{"formula": "clean Cu(111) surface versus an a-SiO2 surface with 4.1 OH groups per nm²", "case": "initial uptake of triethylaluminium with no inhibitor, precursor pressure at the surface 10 Pa", "xc": "transition-state theory on rev-vdW-DF2//r2SCAN+rVV10 (no better than guessing on published processes)", "remark": "this method missed its lab check on sticking probabilities; first steps on ideal surfaces, not a film's selectivity; one patch of a glass that a learned potential made; the limits are for a further step that takes 1 s or no time; the slab has a lower form; this approach missed its lab check on selectivity; uptake on Cu(111) may be too high", "lower bound on the uptake rate on Cu(111) relative to that on SiO2 at 150 °C, as log10": -2.9, "lower bound on the uptake rate on Cu(111) relative to that on SiO2 at 250 °C, as log10": -3.3, "lower bound on the uptake rate on Cu(111) relative to that on SiO2 at 350 °C, as log10": -3.5, "upper estimate of log10 of the uptake rate on Cu(111) relative to SiO2 at 150 °C": 0.0, "upper estimate of log10 of the uptake rate on Cu(111) relative to SiO2 at 250 °C": 0.0, "upper estimate of log10 of the uptake rate on Cu(111) relative to SiO2 at 350 °C": 0.0}